Crystal & Space group & Case & Theory & Result \\
\hline
Sc2GeO5 & Cmc21 & on the lattice of Sc2SiO5 & HSE06 hybrid DFT & lowest optical phonon at the zone centre (negative if imaginary) 75.12 cm⁻¹ \\
ScPt2Zn & I4/mmm & -2.25% uniaxial strain along [100], other dimensions held & HSE06 hybrid DFT & lowest optical phonon at the zone centre (negative if imaginary) 106.8 cm⁻¹ \\
Sr$_3$SbBr$_3$ & Pm$\bar{3}$m, no. 221 & - & SG4 & lowest optical phonon at the zone centre (negative if imaginary) 35.89 cm⁻¹; mean electronic relative permittivity 4.995; long-wavelength refractive index (mean over directions) 2.235; birefringence (extraordinary less ordinary index) 0.000 \\
Cs3SO4Br & P-43m & - & SevenNet-0 (machine-learned potential) & lowest optical phonon at the zone centre (negative if imaginary) -55.25 cm⁻¹ \\